DFT results

Within MS-B86bl, a neutral barium monovacancy (13-fold site) in orthorhombic barium tin oxide Ba3SnO in #74 (30-atom cell, from the pure elements) (remark: doubtful: it includes the strain energy of another functional's geometry) is found to have a formation enthalpy of 1.56 eV.
Within DFT-PBEsol, a neutral lithium interstitial defect in triclinic Ga5AlPSb5 in #1 (24-atom cell, from the pure elements) (remark: doubtful) is found to have a formation enthalpy of -0.38 eV.
Within DFT-PBEsol, the neutral platinum self-interstitial in tetragonal lanthanum vanadium platinum silicide La2VPt3Si4 in #115 (30-atom cell, from the pure elements) is found to have a formation enthalpy of 1.60 eV.
A neutral tungsten monovacancy (next to 4 Mo and 4 W) in monoclinic intermetallic W4Mo3 in #12 (28-atom cell, Mo-rich) was studied in DFT-r2SCAN, where its formation enthalpy equals 3.46 eV.
Within DFT-HSE06, a neutral aluminum antisite on the cobalt site in trigonal intermetallic Zr3Co2PdAl3 in #157 (27-atom cell, from the pure elements) (remark: doubtful: it includes the strain energy of another functional's geometry) is found to have a formation enthalpy of -0.66 eV.
Within DFT-HSE06, a neutral aluminum monovacancy in tetragonal intermetallic AgCu2Al in #99 (32-atom cell, from the pure elements) (remark: doubtful: it includes the strain energy of another functional's geometry) is found to have a formation enthalpy of 1.15 eV.
A neutral oxygen monovacancy (site 6 of 7) in triclinic K2Cu3Ge5O14 in #2 (48-atom cell, from the pure elements) was studied in DFT-PBEsol (remark: doubtful), where its formation enthalpy equals 2.64 eV.
A neutral aluminum monovacancy in tetragonal intermetallic Ba2Au3Zn4Al in #115 (40-atom cell, from the pure elements) was studied in MS-PBEl (remark: doubtful: it includes the strain energy of another functional's geometry), where its formation enthalpy equals 0.82 eV.
Within DFT-HSE06, a neutral tantalum monovacancy in cubic cesium tantalum bromide Cs2TaBr6 in #225 (36-atom cell, from the pure elements) (remark: doubtful: it includes the strain energy of another functional's geometry) is found to have a formation enthalpy of 3.12 eV.
Within r2SCAN+rVV10, a neutral nitrogen interstitial defect in tetragonal intermetallic MgRh2Ni in #119 (32-atom cell, from the pure elements) is found to have a formation enthalpy of 0.31 eV.
Within DFT-PBEsol, a neutral Sb interstitial in Cs2SbSnH in P-1 (30-atom cell, from the pure elements) is found to have a formation enthalpy of 0.88 eV.
Within DFT-PBEsol, a neutral carbon monovacancy (site 1 of 2) in monoclinic Y8C4Bi in #12 (26-atom cell, from the pure elements) is found to have a formation enthalpy of 0.96 eV.